We ran r2SCAN on HSE06 geometries on a substitutional S impurity at the O site (SO) in alpha-quartz GeO$_2$ (P3$_1$21, No. 152) (+1 charge state, S = 1/2, symmetry close to C1) (remark: a lower, rearranged state exists) and found that its net spin on all the Ge atoms is -0.01 electrons, its net spin on all the O atoms is 0.23 electrons and its net spin on all the S atoms is 0.78 electrons.